First-principles data

At the HISS level, O-vacancy defect near the interface of an amorphous Al2O3 film on amorphous In3GaZn2O8 (a-Al2O3 side, 1.4 Å from interface 2, site with 3 Al nearest neighbors) (remark: one site in one model; one charge is only metastable; a nearby site is lower; a lower state of another sort isn't counted; includes a wider rearrangement of the stack; not converged with the cell's size; a lower structure may be missing; the same calculation in HSE06 missed its lab check) shows a transition level above valence band of amorphous In3GaZn2O8 (+2/+1) of 4.41 eV.